With HSE06 on r2SCAN geometries, we obtain for an O atom (bonded to 1 In and 2 Ga; 2.17 Å from the defect) at an O vacancy (charge +2; the missing O was bonded to 1 In and 3 Ga; nearest metals Ga at 2.2 Å, Ga at 2.3 Å, Ga at 2.3 Å, In at 2.7 Å and Ga at 3.0 Å) in amorphous ternary oxide containing indium and gallium in a mole ratio of 1 to 1 (remark: such values missed their lab check; a learned potential made the glass) a ¹⁷O quadrupole coupling C_Q (eQV_zz/h) of 5.51 MHz.
With r2SCAN molecular dynamics, we obtain for one impact of a neutral 25 eV Xe atom on F-Si(100)(2×1) with one Si-F bond on each dimer atom (incident along the normal, on a line that passes 1.31 Å from Si 2.5 Å below the top and 0.63 Å from Si 3.9 Å below the top, slab at 0 K, depths below the host's highest atom, negative above it) (remark: one trajectory, not a mean) a projectile's kinetic energy 67.5 fs into the simulation of 20.54 eV, a projectile's kinetic energy 79.6 fs into the simulation of 17.72 eV, a projectile's kinetic energy 96.1 fs into the simulation of 11.91 eV, a projectile's kinetic energy 135.1 fs into the simulation of 3.59 eV, a projectile's kinetic energy 297.1 fs into the simulation of 0.12 eV and a projectile's kinetic energy 507.1 fs into the simulation of 0.33 eV.
Calculations on the metathesis reaction MoBr4 + SiCl4 → MoBr3Cl + SiBrCl3 in the gas phase with ωB97M-V//ωB97X-D3(BJ) (remark: not checked against measurements) yield a ΔH_rxn at 298 K of 13.5 kJ/mol, a ΔG_rxn (100 °C, 1 bar) of 3.5 kJ/mol, a ΔG_rxn (200 °C, 1 bar) of 0.6 kJ/mol, a ΔG_rxn (300 °C, 1 bar) of -2.2 kJ/mol and a ΔG_rxn (400 °C, 1 bar) of -5.0 kJ/mol.
Calculations on an O atom (bonded to 3 Ga at 1.79 to 1.97 Å) in glassy Ga2O3 (defect-free, quenched sample 8) with HSE06 on r2SCAN geometries (remark: such values missed their lab check; a learned potential made the glass) yield a ¹⁷O quadrupole coupling C_Q (eQV_zz/h) of 3.27 MHz.
With HSE06, we obtain for a K dopant on an As site in As2Se3 in C2/m (on the 4i site with 3 Se neighbours at a mean 2.47 Å, with the pure elements as reservoirs) (remark: not checked against measurements) a defect formation enthalpy with the Fermi energy at midgap of -1.38 eV, a q minimizing the formation energy E_f(q) at E_F = E_g/2 above the VBM of -2 e, a formation energy E_f of the defect with charge 0 for a Fermi level at the top of the valence band of -0.93 eV and a formation energy E_f of the defect with charge -2 for a Fermi level at the top of the valence band of -0.36 eV.
With r2SCAN+rVV10, we obtain for an isolated slab with 6 metal-atom layers built from bulk ferroelectric Pca21 Hf0.5Zr0.5O2 in the (100) orientation (polar axis c, Hf and Zr in alternate planes, with 2 H2O taken up on each face per 26 Å² cell) (remark: not checked against measurements) an average bond length of H2O coordinated to 1 cation on the negatively polarized surface of 2.34 angstrom and a ⟨q_Bader⟩ for H2O coordinated by 1 cation on the negative polar face of 0.01 e.
Calculations on the aqueous cleavage of the Si-O bond of SiF-O at a corner of the cube Si8O12, whose other corners bear H (a cluster model of SiO2) by acid hydrolysis with H3O⁺ (3 further explicit waters, etchant at 1 mol/L, associative path) with PBE0-D3(BJ)/SMD//B3LYP-D4 (remark: this method missed its lab check; probably too high, as the hydronium must stay beside the bond) yield a free energy of the pre-reaction complex with respect to the isolated reactants at 25 °C of 38.2 kJ/mol, a free energy of the Si–O bond-forming transition state TS1 relative to the isolated reactants at 25 °C of 106.2 kJ/mol, a ΔG(INT) vs. separated reactants (adduct, 25 °C) of 100.8 kJ/mol, a Gibbs free energy of TS2 (Si–O bond cleavage with 2 H transfers) relative to the separated reactants at 25 °C of 106.6 kJ/mol and a G(product complex) − G(separated reactants) at 25 °C of 40.5 kJ/mol.
Calculations on C on B's site next to Si on B's site in h-BN in P63/mmc (at the measured lattice, charge 0, atom: C with 3 N at 1.33 to 1.40 Å, part of the defect) with HSE06 ΔSCF on r2SCAN geometries (remark: such values missed their lab check; less sure, as charge may have moved towards the hole) yield a C 1s binding energy minus that of carbon substituting for nitrogen in charge state -1 of 8.21 eV.
Calculations on C on O's site with added H near the interface of amorphous Al2O3 on β-Ga2O3(-201) (0.8 Å into the β-Ga2O3 from interface 1) with HSE06 (remark: one site in one model; the passivant doesn't stay bonded at the defect) yield an integrated spin density in charge state +1 of 0.00 Bohr magnetons.
Calculations on nickel at the coincidence-lattice interface of ruthenium (0001) with the nitrogen-terminated (111) face of TiN (substituting on the most open Ru site, one solute atom per 1.01 nm², matched at 16:13 surface cells, rotated by 13.9°, TiN strained by 0.3% and 0.3%) with r²SCAN (remark: not checked against measurements; an idealized interface, with no sites tried inside the TiN) yield a ΔE_seg (bulk Ru substitutional reference, negative = exothermic segregation) of -0.10 eV.
With transition-state theory on RPBE with r2SCAN+rVV10's prefactor, we obtain for one Al adatom at the triangular-microfaceted B step of the Ir(111) surface (remark: the same calculation in r2SCAN+rVV10 missed its lab check on barriers) a k_hop,down per path (T = 25 °C) of 6.6e+07 s⁻¹, a k_hop,down per path (T = 100 °C) of 6e+08 s⁻¹, a k_hop,down per path (T = 250 °C) of 7.3e+09 s⁻¹ and a k_hop,down per path (T = 400 °C) of 3e+10 s⁻¹.
With rev-vdW-DF2, we obtain for adsorbed N(CH3)3 on Al/Cu-terminated η2-CuAl(001), axes b < c < a (1.23 nm² cell) a WF at 0.8 per nm² of 3.18 eV, a Δq_Bader per adsorbate (mean, negative for electron gain) at 0.8 nm⁻² of -0.12 e, a WF at 1.6 per nm² of 2.55 eV, a Δq_Bader per adsorbate (mean, negative for electron gain) at 1.6 nm⁻² of -0.14 e, a WF at 2.4 per nm² of 2.11 eV and a Δq_Bader per adsorbate (mean, negative for electron gain) at 2.4 nm⁻² of -0.16 e.
Calculations on the product complex of the gas-phase protolysis Ta(N(CH3)2)5 + N2H4 → Ta(N(CH3)2)4(NH2NH) + HN(CH3)2 (singlet) with PW6B95-D3(BJ)//ωB97X-D3(BJ) (remark: not checked against measurements) yield an enthalpy at 298 K with respect to the infinitely separated reactants of -53.9 kJ/mol.
With r2SCAN-D4//ωB97X-D3(BJ), we obtain for the protolytic elimination of CH4 from Sn(CH3)3I + HI to form Sn(CH3)2I2 in the gas phase a ΔH_rxn at 298 K of -133.6 kJ/mol.
Calculations on Ru30Al45N25 as a non-crystalline solid (melt-quenched) with LDA on PBEsol geometries (remark: its elements have begun to separate, so it may depend on the cell's size; not fully relaxed; a learned potential made the glass) yield an electronic density of states at the Fermi energy of 0.42 states/(eV atom).
Calculations on gaseous Ru(NH2)(hfac)(CO)2 (name: amidodicarbonyl(hexafluoroacetylacetonato)ruthenium) with ωB97X-D3(BJ) yield a smallest angle between Ru–C and Ru–N bonds at the same Ru atom of 92 °, a largest ∠C–Ru–N of 114 °, a smallest angle between Ru–C and Ru–O bonds at the same Ru atom of 92 °, a largest ∠C–Ru–O of 175 °, a smallest angle between Ru–N and Ru–O bonds at the same Ru atom of 84 ° and a largest ∠N–Ru–O of 153 °.
With r²SCAN, we obtain for an O atom (bonded to 2 In and 1 Ga at 1.84 to 2.13 Å) in a-In–Ga–Zn–O with cation ratio In:Ga:Zn = 1:1:2 (defect-free, quenched sample 7) (remark: such values missed their lab check; a learned potential made the glass) a ¹⁷O quadrupole coupling C_Q (eQV_zz/h) of 5.12 MHz and a quadrupole asymmetry parameter η of 0.19.
Calculations on the formation of the [Mn(C2H5O7P2)(H2O)4]⁻ anion by H⁺ release from aqueous [Mn(C2H6O7P2)(H2O)4] (ligand, in any protonation state: 1-hydroxyethane-1,1-diphosphonate) with ωB97M-V/SMD//B3LYP-D4 with no outer waters and a literature proton hydration energy (remark: this method missed its lab check; the method's mean absolute error on like measurements is 4.1 log units) yield a negative base-10 logarithm of the acid dissociation constant at 25 °C of 6.1 and a standard Gibbs free energy of reaction at 25 °C of 35.0 kJ/mol.
Calculations on an O atom (neighbours Zn at 1.92 Å (which has 4 O), In at 2.10 Å (5 O), In at 2.11 Å (6 O)) in amorphous In-Zn oxide (In:Zn = 1:1) (defect-free, quenched sample 5, 1 eV broadening, energy scale calibrated to ZnO's measured peak) with r2SCAN with half a core hole (remark: such values missed their lab check; a learned potential made the glass) yield a photon energy at which the O K-edge absorption cross section first reaches 0.25 Mb of 531.01 eV, a centre of gravity of the oxygen K-edge X-ray absorption spectrum over 528–548 eV of 538.42 eV, an O K-edge XAS peak position (1st of 3 peaks) of 532.8 eV, an energy of the 2nd of 3 maxima in the oxygen K-edge X-ray absorption spectrum of 537.5 eV and a hν at O K-edge XAS peak 3 of 3 of 540.4 eV.
With PBEsol, we obtain for the band of the symmetric Cu-N stretch of N bonded to two C and two Cu (mixed with the motion of the slab's own bonds; one mode per cell) at the reacting site after the step SiMe3(NMe2) → SiMe3* + NMe2* on bare Cu(110) (1.1 nm² cell) (remark: the product may have lower forms) a d_avg of the bonds involved in the stretching mode of 1.963 angstrom.
Calculations on a C dopant on a S site in tungstenite (WS2) in P6_3/mmc (2H polytype, at the measured lattice, charge -2, C3v symmetry, local vibrational mode: the 3rd highest of 3, mostly of atoms other than the defect's C, in a phonon gap) with r²SCAN (remark: its lab check passed, but had no case like this) yield a harmonic frequency of 195 cm^-1.
With optB88-vdW on rev-vdW-DF2 geometries, we obtain for an ordered monolayer of the amine C10H6F17N (R-NH2 → RNH2*, R = 1H,1H,2H,2H-perfluorodecyl) on bare CoSi2(111), ending in a Si-Co-Si trilayer (2.34 molecules per nm², 2 per cell) (remark: not checked against measurements; noisy by about 0.05 eV) a surface work function prior to functionalisation of 5.32 eV.
With r²SCAN, we obtain for a Zn atom (bonded to 4 O; 3.18 Å from the defect) at interstitial H (charge -1; as a hydroxyl; nearest metals Zn at 2.5 Å, Ga at 2.5 Å, Zn at 2.5 Å, Ga at 2.7 Å and Zn at 3.0 Å) in a-In–Ga–Zn–O with cation ratio In:Ga:Zn = 1:3:6 (remark: such values missed their lab check; a learned potential made the glass; metals trap two of the electrons, and in HSE06 such forms are almost never as stable as charge +1; includes a lasting rearrangement of the glass) a ⁶⁷Zn C_Q of 34.5 MHz and a quadrupole asymmetry parameter η of 0.32.
With ωB97M-V//ωB97X-D3(BJ), we obtain for an intermediate of the gas-phase ligand exchange MoF5 + Al(N(CH3)2)3 → Mo(N(CH3)2)F4 + Al(N(CH3)2)2F (doublet, with both the old and the new bonds) (remark: not checked against measurements) an enthalpy at 298 K with respect to the infinitely separated reactants of -215.9 kJ/mol.